Simulation summary

| crystal | system | functional | remark | A_iso(²⁹Si) [MHz] | ²⁹Si anisotropic hyperfine parameter b (with A∥ = a + 2b) [MHz] |
|---|---|---|---|---|---|
| c-silicon | Tl substitutional, charge 0, spin 1/2, about C3v symmetry, nucleus: Si with 3 Si at 2.33 Å and 1 Tl at 2.64 Å, with the most spin | HSE06 | probably depends on the cell's size; the isotropic part lacks core polarization | -38.4 | -27.9 |
| 4H-silicon carbide | Si-site Al, 4H polytype, charge 0, spin 1/2, on the hexagonal site of Si, about C1 symmetry, nucleus: Si with 4 C at 1.85 to 1.90 Å, 1.85 Å from the atom with the most spin, mean of 2 alike | r2SCAN on HSE06 geometries | the cell is far too small for this state; sensitive to the k-mesh; the isotropic part lacks core polarization | 8.79 | -0.29 |